{"compound": "GB diffusion of Re in the Σ5 (210)[001] symmetric tilt GB of fcc Rh", "method": "r²SCAN", "remark": "this method missed its lab check", "migration barrier of the pair of substitutional Re and a vacancy on Rh sites (along [001]) [eV]": 1.57, "migration barrier of the pair of substitutional Re and a vacancy on Rh sites (along [1-20]) [eV]": 1.65, "migration barrier of the Re interstitial or interstitialcy (along [001]) [eV]": 1.03, "migration barrier of the Re interstitial or interstitialcy (along [1-20]) [eV]": 1.41}